Simulation summary

| Compound | Symmetry | Functional | Ratio of POP to total scattering rate for electrons in the pristine crystal at T = 600 K [%] | Best-to-worst-axis S²σ ratio at 600 K from AMSET, at the electron concentration that maximizes the best-axis S²σ | Maximum n-type power factor along the best axis at 600 K (AMSET) [μW/(cm K²)] | Electrical conductivity σ calculated with AMSET for 10¹⁹ cm⁻³ electron doping at 600 K [S/cm] | μe (n = 10¹⁹ cm⁻³, 600 K, AMSET) [cm²/(V s)] |
|---|---|---|---|---|---|---|---|
| Ba5 In4 S7 Te4 | Imm2, no. 44 | AMSET without the carriers' screening of phonons (r2SCAN's bands fitted to HSE06's, with spin-orbit coupling) | 97 | 126.8 | 6.0 | 43 | 27 |
| Cu2HgSiS4 | Pmn21 | AMSET without the carriers' screening of phonons (r2SCAN's bands fitted to HSE06's, with spin-orbit coupling) | 93 | 2.9 | 6.1 | 78 | 49 |
| NaGaTe2 | I4/mcm | AMSET without the carriers' screening of phonons (r2SCAN's bands fitted to HSE06's, with spin-orbit coupling) | 100 | 1.3 | 4.8 | 73 | 45 |
| Cd5 S1 Te4 | R3m, no. 160 | AMSET without the carriers' screening of phonons (r2SCAN's bands fitted to HSE06's, with spin-orbit coupling) | 97 | 1.1 | 3.3 | 153 | 95 |
| As2 Rb2 Si1 | Ibam, no. 72 | AMSET without the carriers' screening of phonons (r2SCAN's bands fitted to HSE06's, with spin-orbit coupling) | 98 | 24.4 | 25.4 | 8 | 5 |
| ilmenite-type CuVO3 | R-3, no. 148 | AMSET without the carriers' screening of phonons (r2SCAN's bands fitted to HSE06's, with spin-orbit coupling) | 89 | 3.3 | 13.3 | 3 | 2 |
| calcium zinc phosphide (CaZn2P2) | P-3m1, no. 164 | AMSET without the carriers' screening of phonons (r2SCAN's bands fitted to HSE06's, with spin-orbit coupling) | 90 | 10.5 | 42.0 | 65 | 40 |
| (C5H5NBr)(BF4) | C2/c, no. 15 | AMSET without the carriers' screening of phonons (r2SCAN's bands fitted to HSE06's, with spin-orbit coupling) | 94 | 378.5 | 1.9 | 0.00 | 0.0 |
| silver cadmium aluminum selenide (AgCd2AlSe4) | I-42m, no. 121 | AMSET without the carriers' screening of phonons (r2SCAN's bands fitted to HSE06's, with spin-orbit coupling) | 95 | 1.0 | 4.0 | 147 | 92 |
| LiZnInF6 | P321 | AMSET without the carriers' screening of phonons (r2SCAN's bands fitted to HSE06's, with spin-orbit coupling) | 99 | 1.1 | 1.2 | 7 | 5 |
| Ge1 Se2 Sr1 | Pmc2_1, no. 26 | AMSET without the carriers' screening of phonons (r2SCAN's bands fitted to HSE06's, with spin-orbit coupling) | 96 | 3.6 | 7.7 | 53 | 33 |
| Ag2InAlSe4 | I-4 | AMSET without the carriers' screening of phonons (r2SCAN's bands fitted to HSE06's, with spin-orbit coupling) | 93 | 1.0 | 4.8 | 175 | 109 |
| Th2N2S | P-3m1 | AMSET without the carriers' screening of phonons (r2SCAN's bands fitted to HSE06's, with spin-orbit coupling) | 99 | 1.4 | 6.8 | 20 | 13 |
| aragonite CaCO3 | Pnma, no. 62 | AMSET without the carriers' screening of phonons (r2SCAN's bands fitted to HSE06's, with spin-orbit coupling) | 99 | 1.6 | 1.3 | 3 | 2 |
| α-HgS | - | AMSET without the carriers' screening of phonons (r2SCAN's bands fitted to HSE06's, with spin-orbit coupling) | 98 | 1.5 | 8.1 | 29 | 18 |
| Au1 Ga1 S1 Te1 | Cc, no. 9 | AMSET without the carriers' screening of phonons (r2SCAN's bands fitted to HSE06's, with spin-orbit coupling) | 92 | 1.4 | 21.5 | 83 | 52 |